- Zn7S3Te4 [Imm2]: HSE computed widest gap near the Fermi level 1.546 eV, computed gap between filled and empty levels 1.546 eV
- Mg2Ga (10-10) surface [P-62m], slab thickness = 9.4 Å: r²SCAN density of states within about 0.2 eV of the Fermi level 0.287 states/eV per atom
- CaSn2 [R-3m]: MS0 (remark: doubtful: it includes the strain energy of another functional's geometry) formation energy -0.5 eV/atom
- SrRhCoSi2 [I-4m2], (100) surface, 6.0 Å film: LDA (remark: doubtful) density of states within about 0.2 eV of the Fermi level 0.626 states/eV per atom